According to BEEF-vdW on rev-vdW-DF2 geometries, an ordered monolayer of the phosphonic acid C11H25O3P (R-PO(OH)2 → RPO3H* + H*, R = undecyl, H* on a surface anion) on bare SnO2(110) in the rutile structure (remark: not checked against measurements; sensitive to the slab's thickness; a small difference, which magnifies errors; at one density or more, a proton has passed between the heads, so the equation gives their average form; at one density or more, protons moved, so the layer isn't quite the equation's product) has a reaction energy ΔEr per molecule inserted into the monolayer (from 2.33 to 3.11 molecules/nm², negative if downhill) of -2.4 eV. According to r2SCAN+rVV10 on rev-vdW-DF2 geometries, an ordered monolayer of the alcohol C10H5F17O (R-OH → RO* + ½ H2, R = 1H,1H,2H,2H-perfluorodecyl) on (100) face of bare copper (remark: not checked against measurements; a small difference, which magnifies errors) has a reaction energy ΔEr per molecule inserted into the monolayer (from 2.25 to 2.63 molecules/nm², negative if downhill) of -1.6 eV and a reaction energy ΔEr per molecule inserted into the monolayer (from 2.63 to 3.16 molecules/nm², negative if downhill) of -1.2 eV.